When CuO6TaV (space group P1) is calculated with HSE (remark: not the ground state), the largest spin moment on one atom is 0.752 μB.
We ran vdW-DF3-opt2 on Si4TiZr (space group P-1) (sheared by +4.5% between the [100] and [010] axes) and found that its density of states within about 0.4 eV of the Fermi level is 0.333 states/eV per atom.
We ran optB88-vdW on C12O12Ru4S4 (space group I-43m) and found that its volume is 16 Å³ per atom.
We ran r²SCAN on Sr2Bi2O7 (space group C2/m) and found that its electron effective mass is 0.50 electron masses.
We ran HSE on W3Ru2Ni (space group P4/mmm) and found that its bulk modulus is 311 GPa.
When Ag2AlInS2Te2 (space group C2) is calculated with revTPSS (remark: doubtful: it includes the strain energy of another functional's geometry), the formation energy is -0.3 eV per atom.
We ran HSE12s on YGa (space group Cmcm) (-2% uniaxial strain along [100]) and found that its density of states within about 0.2 eV of the Fermi level is 0.695 states/eV per atom, its mean Fermi velocity is 3.510 10⁵ m/s, its energy relative to the unstrained cell is 2.915 meV/atom and its uniaxial stress, positive in tension is -1.885 GPa.
We ran HSE06+D3 on C8H12N4 (space group P-1) (-1.2% uniaxial strain along [001]) and found that its longest distance from C to its first shell of neighbours is 1.528 Å.